With optB88-vdW//r²SCAN+rVV10, we obtain for bis(ethylcyclopentadienyl)ruthenium adsorbed on a full inhibitor layer of ethanol (bound by EtOH + OH* → C2H5O* + H2O; 4.7 per nm²) on amorphous Ta2O5 film surface with an areal OH density of 4.7/nm² (1.27 nm² cell) (remark: not checked against measurements; one patch of a glass that a learned potential made; the slab has a lower form) a molecular adsorption energy (negative if bound) of -0.85 eV.
Calculations on HfCl4 adsorbed on a full inhibitor layer of methanethiol (bound by MeSH → CH3S* + ½ H2; 6.3 per nm²), less one molecule per cell, on clean ruthenium (0001) surface (1.57 nm² cell) with optB88-vdW//r²SCAN+rVV10 (remark: not checked against measurements) yield a molecular adsorption energy (negative if bound) of -1.56 eV.
With optB88-vdW//r²SCAN+rVV10, we obtain for H2 adsorbed on amorphous HfO2 with 6.7 OH per nm², carrying the product of MoF6 → MoF5* + F* (with one of the surface's O pulled off it and onto the Mo in the product's settled form) (1.19 nm² cell) (remark: not checked against measurements; one patch of a glass that a learned potential made; the precursor's own reaction is doubtful) a molecular adsorption energy (negative if bound) of -0.09 eV.
Calculations on bis(cyclopentadienyl)ruthenium adsorbed on a full inhibitor layer of bis(dimethylamino)dimethylsilane (bound by SiMe2(NMe2)2 + H* → SiC4H12N* + C2H7N; 0.7 per nm²) on methylated amorphous SiO2 with 2.8 Si-CH3/nm² and 1.4 OH/nm² (model of SiOCH) (1.45 nm² cell) with rev-vdW-DF2//r²SCAN+rVV10 (remark: not checked against measurements; one patch of a glass that a learned potential made; the slab may have a lower form) yield a molecular adsorption energy (negative if bound) of -0.57 eV.